Calculations on BiGa2Br (#160) with GLLB-SC yield an electron effective mass of 0.09 m₀.
With DFT-PBEsol, we obtain for InZn2AgS4 (#121) an electron effective mass of 0.13 m₀.